Computed values

We ran HSE06 hybrid DFT on an N vacancy with added H near the interface of SiO2 on the polar faces of GaN (5.9 Å into the GaN from interface 2, the N face, (000-1), of GaN against SiO2) (remark: one site in one model; a metastable level; the passivant doesn't stay bonded at the defect; this method missed its lab check) and found that its thermodynamic charge-state transition energy (+2/+1) from the valence band top of GaN is 2.51 eV.